Computed values

Formula, Space group, System, Theory, Result
CoCu2Mo, Amm2, -, DFT-PBE, longest distance from Co to its first shell of neighbours 2.677 Å
CoSiV, Pnma, "(001) biaxial strain, ε = -1%", DFT-PBE, longest distance from Co to its first shell of neighbours 2.275 Å; strain normal to the (001) plane 0.772 %